Calculated properties

Crystal & Symmetry & System & Theory & Remark & Result \\
\hline
ZnSe & F-43m & (110) antiphase boundary, after sliding sideways from the ideal structure, under 2% tensile biaxial strain in the plane, repeated every 30 Å & r²SCAN & not checked against measurements & calculated band gap narrowing 0.892 eV; valence band edge relative to the perfect crystal's 0.658 eV; conduction band edge relative to the perfect crystal's -0.234 eV \\
bare W(110) & - & reaction HfCl4 → HfCl3* + Cl* at a full inhibitor layer of N,N-dimethylaniline (bound by PhNMe2 → C8H10N* + ½ H2; 2.0 per nm²), 1.48 nm² cell & rev-vdW-DF2//r²SCAN+rVV10 & not checked against measurements & transition-state energy (relative to the separated reactants) -0.68 eV; activation barrier (from the adsorbed state) 0.17 eV; shift of the transition-state energy by the inhibitor (inhibited less uninhibited surface, each at its best site) 1.93 eV; reaction energy (from the separated reactants to the adsorbed products) -0.74 eV \\
adsorbed F atom on Si-terminated t-MoSi2(112) & - & - & r²SCAN+rVV10//rev-vdW-DF2 & the same calculation in rev-vdW-DF2 missed its lab check on binding energies & harmonic free energy of adsorption at 10 Pa (200 °C) -4.53 eV; harmonic free energy of adsorption at 10 Pa (300 °C) -4.32 eV; harmonic free energy of adsorption at 10 Pa (400 °C) -4.11 eV \\
formation of In(SiCl2CH3)(CH3)2 from In(CH3)3 and SiCl2 via gas-phase insertion & - & - & ωB97X-D3(BJ) & - & Hirshfeld charge on the In in the product 0.50 e; Hirshfeld charge on the Si in the product 0.20 e \\
Si & - & C_i, charge +1, spin 1/2, about C2v symmetry, nucleus: Si with 4 Si at 2.29 to 2.36 Å, 3.39 Å from the atom with the most spin, mean of 2 alike & HSE06 & - & net spin on the atom (in its Voronoi cell) 0.041 electrons; net s spin on the atom (in its PAW sphere) 0.004 electrons; net p spin on the atom (in its PAW sphere) 0.018 electrons; net d spin on the atom (in its PAW sphere) 0.001 electrons \\
bare Ir(111) & - & C atom (in C3H9Si; bonded to 3 H and Si; one of 3 alike) of the adsorbed product of the step SiHMe3 → SiMe3* + H*, coverage 0.98 per nm² & RPBE ΔSCF on r²SCAN+rVV10 geometries & its lab check passed, but had no case like this; the product may have lower forms & core-level C 1s binding energy (from the Fermi level, calibrated to one measured line) 282.95 eV \\
an adlayer of CH3C on Mo(110) & - & 1.12 nm² cell & rev-vdW-DF2 & a forced packing, past saturation & mean formation energy per adsorbate (11.6 per nm², against CH4(g) and H2(g)) 1.82 eV \\
amorphous Si4O5N2 & - & one HCl molecule, at one cell's lowest site, centred 2.72 Å from the nearest atom of the undisturbed glass, closest contact H to O 2.23 Å & PBE0-D3(BJ) on r²SCAN+rVV10 geometries & not checked against measurements; a learned potential made the glass; for the intact gas, which may also react with the glass & solution energy (from the free gas, negative if bound) -0.18 eV \\